{"compound": "diamond cubic silicon", "system": "sulfur on a lattice site neighboring gold on a lattice site, charge +1, spin 1, about C3v symmetry, nucleus: Si with 4 Si at 2.35 to 2.36 Å, 5.93 Å from the atom with the most spin, mean of 6 alike", "method": "hybrid DFT (HSE06)", "remark": "the ground state is unsure; the isotropic part lacks core polarization", "²⁹Si A-tensor principal component of least magnitude [MHz]": -8.59, "²⁹Si hyperfine parameter A_2 (principal values ordered by magnitude) [MHz]": -8.91, "largest-magnitude principal value of the ²⁹Si hyperfine tensor [MHz]": -15.8}
{"compound": "Al₂Lu", "space_group": "Fd-3m, no. 227", "system": "missing lutetium atom neighboring a carbon interstitial defect", "method": "DFT (r2SCAN)", "remark": "a host atom left its site as it relaxed", "ΔV_rel, 192-site supercell [Å3]": 2.1, "nearest defect atom–Al distance [angstrom]": 2.07, "distance from the C defect atom to the center of the vacant site [angstrom]": 1.71}
{"compound": "6-atom Co cluster on the bare α-MoO₃(010) surface", "system": "no chemical reaction with the support", "method": "HSE06+D3(BJ)//r2SCAN+rVV10", "remark": "the same calculation in r2SCAN+rVV10 missed its lab check; an atom lies within the surface; may include a change of the surface itself; the program warned about an electronic state; the flat form isn't level", "total energy difference, heaped or upright configuration minus flat-lying configuration [eV]": 0.32}
{"compound": "nitrided SiO₂/4H-SiC (polar faces)", "system": "Si atom (bonded to 4 O at 1.59 to 1.66 Å; 2.4 Å from the defect's centre; 3.1 Å into the amorphous SiO2 from the interface at the C face (000-1) of 4H-SiC) at an O vacancy (charge +1; spin moment 1 μB; 5.4 Å into the amorphous SiO2 from the interface at the C face (000-1) of 4H-SiC) in a stack", "method": "PBEsol ΔSCF on HSE06 geometries", "remark": "atoms' shifts narrowly missed their lab check; one small model of the interface; the mean of any spin-split line; the carrier is trapped on other atoms nearby; the frozen core made Si's shifts 12% too large in test molecules; includes this model's interface dipole", "Si 2p BE shift (reference: mean peak position inside defect-free 4H-SiC) [eV]": 2.46}